DFT results

clean Ge(001)-2×1 with −3.0% in-plane biaxial strain, neutral In atom on Ge's site, 1.20 nm² cell
functional: r2SCAN+rVV10
mean indium–host bond length in the ninth atomic layer: 2.53 angstrom

Ga dangling bond with N_3 back-bonding and an added F, near the SiO₂-on-GaN(11̄00) interface, 0.6 Å into the GaN from interface 1
functional: HISS
remark: one site in one model; the site was built around H, so may be tight; a lower structure may be missing; not checked against measurements
energy released on binding a free F atom, with the defect in charge state 0 both before and after: 5.24 eV
binding energy with respect to free atomic fluorine (positive if favorable) for a Fermi level at the GaN valence band edge: 1.96 eV
binding energy relative to an isolated F atom with the Fermi level at midgap of GaN (positive = bound): 3.98 eV
F binding energy E_b (free-atom reference, positive if bound, E_F at the GaN CBM): 5.24 eV